## a free-standing (100) film of 6 cation layers cut from polar orthorhombic (Pca21) HfO2, polar axis c, with 1 × (O added as a peroxide) on each face per 25 Å² cell
r2SCAN+rVV10 results
remark: not checked against measurements
polar displacement at the film center normalized to the bulk value (along the bulk polar direction): 88 %
absolute in-plane polar displacement of the cations with respect to the anions at mid-film: 0.254 Å
magnitude of the out-of-plane cation–anion polar displacement at the film center: 0.000 Å

## free-standing (110) slab of polar orthorhombic (Pca21) ZrO₂ with 8 cation layers, ε_biaxial = +3%, bare slab, polar axis ∥ [001]
r2SCAN+rVV10 results
remark: not checked against measurements
polar displacement at the film center normalized to the bulk value (along the bulk polar direction): 98 %
absolute in-plane polar displacement of the cations with respect to the anions at mid-film: 0.241 Å
magnitude of the out-of-plane cation–anion polar displacement at the film center: 0.000 Å

## free-standing (111) slab of polar orthorhombic (Pca21) Hf₀.₅Zr₀.₅O₂ with 8 cation layers, adsorbate-free, polar along c, Hf and Zr ordered in alternate layers
r2SCAN+rVV10 results
remark: not checked against measurements
polar displacement at the film center normalized to the bulk value (along the bulk polar direction): 76 %
absolute in-plane polar displacement of the cations with respect to the anions at mid-film: 0.223 Å
mid-slab polar offset of cations from anions in the direction of the positive surface: 0.059 Å

## unsupported w-ZnO(11-20) film (P6_3mc, 10 cation layers), nothing adsorbed on either face
r2SCAN+rVV10 results
remark: not checked against measurements
polar displacement at the film center normalized to the bulk value (along the bulk polar direction): 100 %
absolute in-plane polar displacement of the cations with respect to the anions at mid-film: 0.624 Å
magnitude of the out-of-plane cation–anion polar displacement at the film center: 0.000 Å